| crystal | space group | system | theory | remark | top optical phonon [cm⁻¹] |
|---|---|---|---|---|---|
| Au₂CuIn | I4/mmm | - | PBEsol | without LO-TO splitting | 163 |
| MgScTa | I4mm | - | PBEsol | without LO-TO splitting | 246 |
| As₂BiSb | R3m | uniaxially strained by +1% along [11̄00], zero transverse strain | LDA | without LO-TO splitting | 209 |
| Ge₇Pb | P3m1 | - | PET-MAD-S 1.6 (machine-learned potential) | without LO-TO splitting | 275 |
| GaIn₃S₄Te₂ | Cm | - | SevenNet-0 (machine-learned potential) | without LO-TO splitting | 363 |
| GaMnSi | I4/mmm | -1% (001) biaxial strain | PBEsol | without LO-TO splitting | 468 |
| Mg₂Ti₃ | R3̄m | -2.4% equibiaxial strain in (0001), other strain components zero | r²SCAN | without LO-TO splitting | 323 |
| Al₈PdTi₂ | P4/mmm | - | EAM (force field) | doubtful: it relaxed to a cell whose proportions differ from the given one's by over 8%; without LO-TO splitting | 292 |
| CdSb₂ | I4₁22 | +0.75% (110) biaxial strain | r²SCAN | without LO-TO splitting | 176 |
| Ga₄S₃Te | P3m1 | - | PET-MAD-S 1.6+D3(BJ) (machine-learned potential) | without LO-TO splitting | 344 |
| AlCoTa | Imma | - | PBEsol | without LO-TO splitting | 540 |
| Si₂N₂O (disilicon dinitride oxide) | Cmc2₁ | -0.8% (100) biaxial strain | r²SCAN | without LO-TO splitting | 1079 |